Q: What does rev-vdW-DF2 give for solid Os(C9H12)(acac)2 (C9H12 has SMILES C1=CC2CC=CC(C1)C2) (molecular crystal, space group P-1, 2 formula units per primitive cell, hypothetical packing copied from the Ru analogue)?
A: The mean Os-O bond length is 2.089 angstrom, the mean Os-C bond length is 2.173 angstrom, the shortest intermolecular C···H distance is 2.64 angstrom, the shortest intermolecular d(H···H) is 2.13 angstrom and the shortest intermolecular O···H distance is 2.52 angstrom.